DFT-LDA run on KCl in Pm-3m, #221 finished: polycrystalline Poisson's ratio ν (Hill average) = 0.267, polycrystalline longitudinal sound velocity = 4.469 km s⁻¹, S-wave velocity of the polycrystalline material = 2.518 km s⁻¹, θ_D from the mean sound velocity = 289.8 K [experiment: KCl (Fm-3m): Poisson's ratio 0.274 (300 K, isotropic average from elastic constants), Debye temperature 227 K (298 K, calorimetric, room temperature fit); KCl (rock salt, Fm-3m): transverse speed of sound 2.183 km/s (single crystal, 297 K, Hill average of single-crystal elastic constants, resonance); KCl (sylvite, Fm-3m): longitudinal speed of sound 4.11 km/s (polycrystal, pore-free evaporite rock, mean value)]
r2SCAN meta-GGA run on cubic perovskite KMgH3 finished: calculated widest band gap in the vicinity of the Fermi level = 3.284 eV, calculated E_LUMO − E_HOMO = 3.284 eV
DFT (PBEsol) run on Hf6O in P-31c, #163, carbon on the oxygen site (C_O), sublattice concentration 1/6 finished: electronic density of states near the Fermi level (within about 0.4 eV) = 0.604 states/eV per atom
vdW-DF-cx run on Ir2NiSi6 (1 0 0) surface in I4/mmm, #139, t_film = 7.9 Å (remark: doubtful) finished: electronic density of states near the Fermi level (within about 0.2 eV) = 0.322 states/eV per atom
HSE06@PBE run on GaAl2P3 in I-4m2, (100) surface, 5.8 Å film finished: VBM depth below vacuum = 6.01 eV
r2SCAN+rVV10 run on WMoSe4 in Pmmn, #59, freestanding sheet, 3 ML finished: CBM depth below vacuum = 4.04 eV
MACE-MPA-0 (machine-learned potential) run on Pb2ZrTiO6 in P4/mmm, #123 finished: atomic volume = 13.7 A^3/atom
DFT (PBE) run on ZrTi3N4 (11-20) surface in R-3m, #166, t_film = 4.6 Å finished: vacuum work function = 3.12 eV
WC run on MgZnO2 in P3m1, N substituting for O (next to 3 Mg and 1 Zn), 1 in 18 finished: total spin magnetic moment of the cell = 1 Bohr magnetons, max. atomic spin moment m_s = 0.620 Bohr magnetons
DFT (PBE) run on ScInN2 (1 1 0) surface in P4/mmm, #123, t_film = 4.5 Å (remark: doubtful: the gap is so narrow that the bands may be crossed or inverted) finished: calculated smallest direct gap = 0.583 eV
r2SCAN meta-GGA run on pyrite-type PtSb2 in Pa-3, (001) surface, 13.1 Å film (remark: doubtful: it includes the strain energy of another functional's geometry) finished: specific surface energy = 0.81 J/m^2
DFT (PBE) run on HfTiN2 (0 1 0) surface in C2/m, #12, t_film = 4.6 Å (remark: doubtful: it includes the strain energy of another functional's geometry) finished: specific surface energy = 2.86 J/m^2
SCAN run on β-Y2Si2O7 in C2/m, neutral Si vacancy, 33-atom cell finished: total spin magnetic moment of the cell = 2 Bohr magnetons, max. atomic spin moment m_s = 0.818 Bohr magnetons
SevenNet-0 (machine-learned potential) run on BaPbS2O8 in Pmc21, #26, neutral missing oxygen atom (V_O) (site 6 of 6), relative to the pure elements, supercell of 24 atoms finished: ΔE_f = 2.74 eV
PBE+D3(BJ) run on Bi4SSeTe4 in C2/m, #12 (remark: doubtful: the gap is so narrow that the bands may be crossed or inverted) finished: calculated smallest direct gap = 0.080 eV
DFT-LDA run on beta-Ge3N4 (0001) surface, t_film = 4.7 Å finished: VBM depth below vacuum = 6.37 eV
DFT (PBEsol) run on PtAl in P4/mmm, (110) surface, 11.4 Å film finished: vacuum work function = 4.93 eV
DFT (PBE) run on LaYO3 (11-20) surface in P3m1, #156, t_film = 5.7 Å finished: specific surface energy = 1.13 J/m^2
PET-MAD-S 1.6 (machine-learned potential) run on PdTa2S2Se4 in C2/m, #12, freestanding sheet, 1L nanosheet (remark: doubtful: it includes the strain energy of another functional's geometry) finished: E_f = -0.83 eV/atom
DFT (PBEsol) run on ZrCuSn2 (1 0 0) surface in P4/nmm, #129, t_film = 6.2 Å finished: electronic density of states near the Fermi level (within about 0.2 eV) = 0.828 states/eV per atom
PBE0@PBE run on wurtzite ZnSe (11-20) surface in P63mc, #186, t_film = 4.0 Å finished: VBM depth below vacuum = 7.12 eV [experiment: ZnSe (F-43m): ionisation energy 6.82 eV (vacuum-cleaved surface)]
DFT (PBEsol) run on NiCu (1 1 0) surface in Pm-3m, #221, t_film = 11.8 Å finished: calculated band gap = 0.00 eV
DFT (PBEsol) run on IrPt7 in Cmmm finished: cell length a = 5.531 Å, cell length b = 11.04 Å, c-axis lattice parameter = 3.906 Å
DFT-LDA run on CrSiTe3 in R-3, #148, freestanding sheet, 1L nanosheet finished: CBM depth below vacuum = 4.64 eV